Cr3Pd12Ga [P4/mmm]
functional: DFT (r2SCAN)
zz component of the Ga electric-field-gradient tensor in its principal axis system: -0.51 ×10²¹ V/m²
ηQ(Ga): 0.00
unsigned quadrupole coupling constant (QCC) of Ga: 2.13 MHz
highest-frequency Ga NQR line: 1.06 MHz

C14H10O4N2 [P-1]
functional: r2SCAN+rVV10 shifted to the HSE06 gap
static refractive index n(0): 1.93
ε_inf: 3.72
refractive index n (λ = 589 nm): 2.05
birefringence Δn at long wavelengths: 0.816
birefringence value (Δn) at λ = 589 nm: 1.037
direct absorption onset at α = 1 μm⁻¹: 3.27 eV

Ag2MgTiS4 [I-4]
functional: DFT (r2SCAN)
incompressibility: 60 GPa

pyrochlore neodymium stannate
functional: DFT (r2SCAN)
ratio of bulk to shear moduli (K/G): 1.91
longitudinal sound velocity vL: 6.58 km/s
transverse wave speed cT: 3.66 km/s
vm: 4.07 km/s
Debye temperature θD: 508 K
minimum lattice thermal conductivity: 1.4 W m-1 K-1

VGa2Al8 [C2/m]
functional: DFT (r2SCAN)
Drude plasma energy ħΩ_p: 4.11 eV
Fermi-surface rms average of vF: 5.22 ×10⁵ m/s
bulk resistivity × electron mean free path: 17.2 ×10⁻¹⁶ Ω m²
lowest plasma frequency ωp: 3.49 eV
maximum Drude plasma frequency: 4.70 eV
ρλ along the most favorable axis: 14.6 ×10⁻¹⁶ Ω m²

Na6CoS4 [P6_3mc]
functional: DFT (r2SCAN)
formation enthalpy: -1.15 eV/atom

BaAu [Fm-3m]
functional: DFT (r2SCAN)
average Bader volume of Ba: 29.8 Å3
average Bader volume of Au: 43.9 Å3

Li3AsSe4 [Pmn21]
functional: DFT (r2SCAN)
V/N: 24.1 Å³/atom

Ba2RuNbO6 [Fm-3m]
functional: DFT (r2SCAN)
unscreened free-electron (Drude) plasma energy: 2.17 eV
lowest plasmon energy: 0.85 eV
above-plasmon transparency window width: 1.07 eV
solar absorptance at zero transmittance: 75 %
light transmittance τv of a 10 nm layer: 57 %
interband ε2 averaged over 800–2500 nm: 0.08

NaBC6H3F5 [P2_1]
functional: r2SCAN+rVV10 shifted to the HSE06 gap
static refractive index n(0): 1.65
ε_inf: 2.73
refractive index n (λ = 589 nm): 1.69
birefringence Δn at long wavelengths: 0.241
birefringence value (Δn) at λ = 589 nm: 0.265
Abbe coefficient: 29

CuMnS4 [P2_1/c]
functional: DFT (r2SCAN)
elastic modulus c46: 0.3 GPa

RbTlMgF4 [I4mm]
functional: DFT (r2SCAN)
Mg–F nearest-neighbor distance: 1.97 angstrom
Tl–F nearest-neighbor distance: 2.85 angstrom
Rb–F nearest-neighbor distance: 2.86 angstrom

K3CuO2 [P4_12_12]
functional: DFT (r2SCAN)
average Bader volume of K: 20.3 Å3
average Bader volume of Cu: 21.4 Å3
average Bader volume of O: 19.1 Å3

Ca3TiTa3N8 [R-3m]
functional: DFT (r2SCAN)
L*: 60
a* coordinate in CIELAB color space: -5
b*: -7
CIELAB chroma: 8

NaAgMgBr4 [Imma]
functional: r2SCAN+rVV10
VB1–VB2 splitting: 0.03 eV

Hf3Ru2Zn [P4/mmm]
functional: DFT (r2SCAN)
V/N: 17.1 Å³/atom

CsKNa2Li12Si4O16 [I4/m]
functional: DFT (r2SCAN)
conduction-band effective mass parallel to the ab plane: 0.53 m0
electron effective mass along the c axis: 0.59 m0

Sr3Ir2Ge3 [Cmcm]
functional: DFT (r2SCAN)
hyperbolic bandwidth: 0.00 eV
interband ε2 averaged over 800–2500 nm: 27

CaHf4N6 [Cmcm]
functional: DFT (r2SCAN)
shear modulus: 117 GPa
modulus of elasticity in tension: 292 GPa
Poisson coefficient: 0.25
crystal density: 10 g cm⁻³
bulk modulus under hydrostatic loading: 193 GPa
A^U: 0.47

Sr2TeAt2 [P-3m1]
functional: hybrid DFT (HSE06)
calculated energy band gap: 3.27 eV

YHfFe10 [Pmmm]
functional: DFT (r2SCAN)
formation enthalpy: 0.00 eV/atom

Cu2CoF9 [C2/m]
functional: r2SCAN+U
Cu–F nearest-neighbor distance: 1.86 angstrom
Co–F nearest-neighbor distance: 1.87 angstrom

Sc6SbS5 [C2/m]
functional: DFT (r2SCAN)
Sc 3d PDOS per atom integrated over occupied states: 1.9
Sc 3d-band center vs. EF (occupied states): -3.42 eV
Sb 5s PDOS per atom integrated over occupied states: 1.5
Sb 5s-band center vs. EF (occupied states): -10.34 eV
Sb 5p PDOS per atom integrated over occupied states: 4.1
Sb 5p-band center vs. EF (occupied states): -3.04 eV

K2S3O6 [Pnma]
functional: r2SCAN shifted to the HSE06 gap
direct absorption onset at α = 1 μm⁻¹: 5.37 eV
calculated absorption onset energy minus bandgap: 0.30 eV
direct absorption onset at α = 10 μm⁻¹: 6.80 eV
α_dir(589 nm): 0.00 per μm
ideal PCE at 0.5 μm absorber thickness (direct transitions only): 0.0 %